Ca4NiO6 [R-3c], La_Ca center, position 18e, fractional coordinates 0.37, 0, 0.25, with the crystal's decomposition phases as atomic reservoirs
functional: r2SCAN with HSE06 band edges
remark: further charges may be stable
formation energy with Fermi level in mid gap: 0.31 eV

InCrTaO6 [P4_2nm]
functional: r2SCAN+SOC
magnetic anisotropy constant: -0.0012 MJ/m³
magnetic anisotropy energy: -0.0008 meV per magnetic atom

orthorhombic perovskite LaInO3, Co_In center, defect formation energy minimized over growth conditions
functional: r2SCAN with HSE06 band edges
formation energy with Fermi level at valence band top (charge +2): -1.60 eV

Y3CuAu2Cd2In [Amm2]
functional: r²SCAN
field gradient Vzz (Au): 20.9 ×10²¹ V/m²
field gradient's asymmetry (Au): 0.15

MgCd2ZnO4 [Imma], Zn_Mg center, defect formation energy minimized over growth conditions
functional: r2SCAN with HSE06 band edges
formation energy with Fermi level in mid gap: 0.12 eV

C14H18Br2N2S2 [P-1]
functional: r2SCAN+rVV10 shifted to the HSE06 gap
Abbe number: 8.3

MoS2Cl3 [P21/c]
functional: r2SCAN+U+rVV10
mean electron effective mass: 2.40 m_e

Sc2IrAuGa4 [Amm2], 197Au Mössbauer spectrum
functional: r²SCAN
quadrupole splitting (Au): 1.80 mm/s
field gradient Vzz (Au): 16.6 ×10²¹ V/m²
field gradient's asymmetry (Au): 0.38

CrIr4Ga3 [P4/mmm]
functional: r²SCAN
quadrupole coupling size (Ir): 65.5 MHz
highest NQR line (Ir): 32.9 MHz

Ba2Au2Bi [Immm], 197Au Mössbauer spectrum
functional: r2SCAN+rVV10
quadrupole splitting (Au): 4.02 mm/s
field gradient Vzz (Au): 37.2 ×10²¹ V/m²
field gradient's asymmetry (Au): 0.35

Sr3IrSb3 [C2/m], 193Ir Mössbauer spectrum
functional: r2SCAN+rVV10
quadrupole splitting (Ir): 1.93 mm/s
field gradient Vzz (Ir): 12.1 ×10²¹ V/m²
field gradient's asymmetry (Ir): 0.47

CoPd6Zn5 [Immm]
functional: r²SCAN
field gradient Vzz (Co): 3.29 ×10²¹ V/m²
field gradient's asymmetry (Co): 0.45
quadrupole coupling size (Co): 33.4 MHz
highest NQR line (Co): 7.00 MHz

Gd2S3-type yttrium(III) oxide, Mn substitutional on Y, Wyckoff position 4c at (0.26, 0.25, 0.95)
functional: r2SCAN with HSE06 band edges
remark: further charges may be stable
zero phonon line (electron capture at charge +1): 2.31 eV

In2Sn3S7 [P2_1/m]
functional: HSE06+SOC
undoped Seebeck coefficient (second, 600 K): 90 μV/K
undoped Seebeck coefficient (second, 900 K): 27 μV/K

PdSO3 [P2_1/m], at 300 kelvin
functional: r2SCAN+rVV10
four phonon percent of heat carrying phonons scattering: 18
tunnelling percent of conductivity: 2

La2PtZn2 [C2/m]
functional: r²SCAN
field gradient Vzz (Pt): 32.1 ×10²¹ V/m²
field gradient's asymmetry (Pt): 0.73

a-Ti0.9Lu0.1O1.95 in contact with monolayer MoSe2
functional: r²SCAN
remark: a learned potential made the glass; this method failed its lab check
insulator density: 3.837 g/cm³
insulator's optical permittivity: 4.429

La2Sc2Si2N [I4/mmm]
functional: r²SCAN
resistivity times mean free path along worst axis: 194 ×10⁻¹⁶ Ω m²

Si0.5Ge0.5/Ge0.875Sn0.125 on Ge(001)
functional: HSE06+SOC
remark: the electron barrier from the first layer into the second missed its lab check
electron barrier from the first layer into the second: 0.291 eV
theoretical second layer's gap: 0.461 eV

Ba2GdPuO6 [Fm-3m]
functional: r²SCAN
net magnetic moment: 0.0 μB/atom

Sm5Ga3 [I4/mcm]
functional: r²SCAN
energy above hull: 12 meV/atom

Sr2SiSe4 [Ama2]
functional: r2SCAN+rVV10
rms displacement at 298 K (Sr, a): 0.150 Å
rms displacement at 298 K (Sr, b): 0.129 Å
rms displacement at 298 K (Sr, c): 0.137 Å
rms displacement at 298 K (Si, a): 0.099 Å
rms displacement at 298 K (Si, b): 0.105 Å
rms displacement at 298 K (Si, c): 0.098 Å

FeRh2Ir [I4/mmm]
functional: r²SCAN
quadrupole coupling size (Ir): 68.4 MHz
highest NQR line (Ir): 34.8 MHz

Be2SnGeAs4 [I-4]
functional: r²SCAN
rms displacement along one axis at 298 K (Be): 0.095 Å
rms displacement along one axis at 298 K (Sn): 0.083 Å
rms displacement along one axis at 298 K (Ge): 0.081 Å
rms displacement along one axis at 298 K (As): 0.081 Å